Simulation summary

PBE0-D3(BJ)//ωB97X-D3(BJ) run on electron-attachment-induced fragmentation of vapor-phase TaCl5(C2H4) into TaCl4(C2H4)⁻ and neutral Cl (remark: not checked against measurements) finished: reaction threshold energy from thermochemistry at 0 K = 0.26 eV
RPBE run on Al in Fm-3m finished: cohesive energy = 3.16 eV/atom; vs observed: cohesive energy 330 kJ/mol (sublimation enthalpy at 298 K)
RPBE run on Si in Fd-3m, under uniaxial tension along [221], all other stress components relaxed finished: true stress at 1% tensile strain = 1.62 GPa, true stress at 2.5% tensile strain = 3.97 GPa, true stress at 5% tensile strain = 7.57 GPa, true stress at 7.5% tensile strain = 10.8 GPa, true stress at 10% tensile strain = 13.5 GPa, true stress at 12.5% tensile strain = 15.7 GPa
ωB97M-V//r2SCAN+rVV10 run on Si0.5Ge0.5(100)-(2×1), with one H on each dimer atom, reaction Si-H* + Ti(OiPr)4 → Si-Ti(OiPr)3* + iPrOH (ligand exchange on a hydrogen-ended surface), 1.22 nm² cell (remark: not checked against measurements; one random arrangement of the alloy) finished: adsorption energy prior to reaction, negative for binding = -0.97 eV, reaction energy from separated reactants to separated products = 0.33 eV, reaction energy ΔE, separated reactants → adsorbed products (before desorption) = -0.13 eV, energy required to desorb the gaseous product = 0.46 eV
ωB97M-V//ωB97X-D3(BJ) run on gas-phase dissociative electron attachment e⁻ + MgCp(NHMe) → MgCp⁻ + NHMe (remark: not checked against measurements) finished: reaction threshold energy from thermochemistry at 0 K = 2.18 eV
r2SCAN+rVV10 run on rutile TiO2 with 1 Ba for Ti and 2 interstitial H in 8 formula units, lowest arrangement found, stress-free, space group Cm (remark: not checked against measurements; the rutile cell is partly reconstructed) finished: fraction of O character at the top of the valence band = 0.97, Ti weight at the conduction band minimum (CBM) = 0.94, O weight at the conduction band minimum (CBM) = 0.06
rev-vdW-DF2 run on CH2OH* fragmentation step giving CH2* + OH* on an Mo(321) slab (remark: this method missed its lab check) finished: E_TS − E_IS, with the adsorbed reactant as initial state = 0.27 eV
r2SCAN run on monoclinic HfO2, Ca interstitial defect (Ca_{i}), in the most stable geometry along its diffusion pathway (remark: a rival form or path lies close; not checked against measurements) finished: relaxation volume ΔV_rel of the +2 charge state, Fermi energy at the valence band edge = 14.7 Å³, trace of the relaxation volume tensor for q = +2, E_F at the CBM = 16.4 Å³
r2SCAN+rVV10 run on a 5-layer stack of WSe2 in AbA CaC AbA CaC AcA stacking, sites lettered from the bottom, anions in capitals finished: out-of-plane distance between the interfacial atomic planes of layers 1 and 2 from the bottom = 3.279 angstrom, out-of-plane distance between the interfacial atomic planes of layers 2 and 3 from the bottom = 3.272 angstrom, out-of-plane distance between the interfacial atomic planes of layers 3 and 4 from the bottom = 3.272 angstrom, out-of-plane distance between the interfacial atomic planes of layers 4 and 5 from the bottom = 3.266 angstrom
r2SCAN-D4//ωB97X-D3(BJ) run on gas-phase dissociative ionization e⁻ + InCpMe2 → InCpMe + CH3⁺ + 2 e⁻ (remark: not checked against measurements) finished: reaction threshold energy from thermochemistry at 0 K = 12.37 eV
transition-state theory on RPBE//r2SCAN+rVV10 run on clean Si(001)-(2×1) with one Sb atom in the nearest equivalent top-layer site not bonded to the reaction site, reaction SiH3CH3(g) → SiH2CH3* + H* (dissociative adsorption) at the two atoms of one dimer (bare Si and bare Si), in-plane supercell area 2.36 nm² (remark: r2SCAN+rVV10 missed its lab check on barriers) finished: log10 of the gas-surface reaction rate in s⁻¹ per free site at a reactant gas pressure of 1 Torr and 400 °C = -1.2, log10 of the gas-surface reaction rate in s⁻¹ per free site at a reactant gas pressure of 1 Torr and 600 °C = -0.5, log10 of the gas-surface reaction rate in s⁻¹ per free site at a reactant gas pressure of 1 Torr and 800 °C = 0.0, log10 of the gas-surface reaction rate in s⁻¹ per free site at a reactant gas pressure of 1 Torr and 1000 °C = 0.3
a collision-limit estimate on PBE0-D3(BJ) run on gas-phase reaction Li(MeCp) → Li + MeCp (remark: not checked against measurements) finished: log10 k_∞ (s⁻¹), upper bound, 200 °C = -19.0, log10 k_∞ (s⁻¹), upper bound, 300 °C = -12.7, log10 k_∞ (s⁻¹), upper bound, 400 °C = -8.2
r2SCAN+rVV10//rev-vdW-DF2 run on elementary step CH4* + * → CH3* + H* on Ru(0001) (remark: the same calculation in rev-vdW-DF2 missed its lab check) finished: E_TS − E_IS, with the adsorbed reactant as initial state = 0.61 eV, transition-state level on the energy profile, with the gas-phase reactant as zero = 0.43 eV
rev-vdW-DF2//r2SCAN+rVV10 run on Zr(NMe2)4 adsorbed on β-Si3N4(0001) with 6.0 F and 6.0 NH per nm², coverage 0.67 per nm², reacted: split into ZrC6H18N3F (with F from the surface, unbound) and C2H6N (on Si), 1 Zr-N bond opened (remark: not checked against measurements; other products may be lower) finished: reactive adsorption energy from the gas (negative if exothermic) = -1.25 eV
B2GP-PLYP-D3(BJ)//ωB97X-D3(BJ) run on gas-phase ion-pair formation e⁻ + Zn(CH2SiMe3)Cl → Zn(CH2SiMe3)⁺ + Cl⁻ + e⁻ (remark: not checked against measurements) finished: reaction threshold energy from thermochemistry at 0 K = 7.98 eV
HSE06 run on V_O + H near the interface of a-HfO2 on a-In3GaZn2O8, in the amorphous In3GaZn2O8, 6.4 Å away from interface 1 (remark: one site in one model; one charge is only metastable; the glass itself may hold the carrier; the passivant doesn't stay bonded at the defect; a nearby site is lower; a lower state of another sort isn't counted; this method missed its lab check) finished: ε(+3/+1) − E_VBM, a-In3GaZn2O8 = 2.58 eV
B3LYP-D4/C-PCM run on aqueous cleavage of the Si-N bond of Si(NH2)2F-NHSiH3 (a cluster model of silicon nitride) by water (helped by acetic acid), 3 additional explicit water molecules, 1 M etchant, associative mechanism (remark: this method missed its lab check; probably overstates the barrier, as another protonated group would leave first; ωB97M-V's Si-N barriers are far below those from measured etch rates) finished: rise in G at 25 °C evaluated between the same two points as the ωB97M-V barrier = 32.9 kJ/mol
HSE06 ΔSCF on r2SCAN+rVV10 geometries run on gaseous dichlorobis(cyclopentadienyl)zirconium (ZrCp2Cl2), Zr atom (bonded to 2 Cl and 10 C), isolated molecule (remark: its lab check passed, but lacked some of these elements; less sure for a transition metal in a compound) finished: ΔE_B(Zr 3d5/2) relative to Zr bound to 4 Cl in ZrCl4(g) = -2.37 eV
r2SCAN+rVV10 run on PH3 adsorbed on the clean Ti(0001) surface, coverage 0.84 per nm², reacted: split into P (on Ti) and 3 × H (on Ti), 3 P-H bonds opened (remark: the slab's magnetism is unchecked; the slab's magnetism is probably much exaggerated) finished: adsorption-induced work function change = 0.36 eV, absolute Hirshfeld spin moment of the adsorbate = 0.17 Bohr magnetons
LAK on r2SCAN geometries run on amorphous oxide with a metal composition of In:Ga:Zn = 3:1:2, In atom (bonded to 5 O; 2.61 Å from the defect) at an O vacancy holding two H (charge +2; as one H on metal and a hydroxyl; the missing O was bonded to 1 In, 1 Ga and 2 Zn; nearest metals Zn at 1.7 Å, Ga at 2.0 Å, Zn at 2.1 Å, In at 3.0 Å and Ga at 3.4 Å) (remark: such values missed their lab check, which had only other elements; a learned potential made the glass; includes a lasting rearrangement of the glass) finished: ¹¹⁵In quadrupolar coupling constant C_Q = -240 MHz
r2SCAN-D4//ωB97X-D3(BJ) run on the gas-phase dissociation FeO(OH)2 → FeO(OH) + OH (remark: not checked against measurements; the double hybrid and the other functionals disagree; a ground state's spin is unsure) finished: BDE(0 K) = 3.41 eV
ωB97M-V without VV10//ωB97X-D3(BJ) run on gaseous SnCpMe3, name: (cyclopentadienyl)trimethyltin finished: permanent electric dipole moment = 1.58 D
B3LYP-D4/C-PCM with no outer waters run on water-solvated [Zr(C5H7O2)(OH)3(H2O)] complex, distorted octahedral, singlet, ligand bound by 2 carbonyl O; ligand, in any protonation state: acetylacetonate finished: shortest bond length from Zr to the ligand's carbonyl O = 2.174 Å, longest bond length from Zr to the ligand's carbonyl O = 2.181 Å, minimum Zr–OH bond distance = 2.010 angstrom, Zr–OH bond length (max) = 2.015 angstrom, Zr–OH₂ distance = 2.377 angstrom
LC-ωPBE-D3(BJ)/SMD//B3LYP-D4 with no outer waters run on aqueous conversion of [Cd(C3H4N2)(H2O)5]²⁺ (octahedral, singlet, ligand bound by 1 ring N, protonated at ring N) to [Cd(C3H4N2)(H2O)4]²⁺ (trigonal bipyramidal, singlet, ligand bound by 1 ring N, protonated at ring N), balanced by liquid water; ligand, in any protonation state: imidazole (remark: not checked against measurements) finished: ΔG° at 25 °C = 7.6 kJ/mol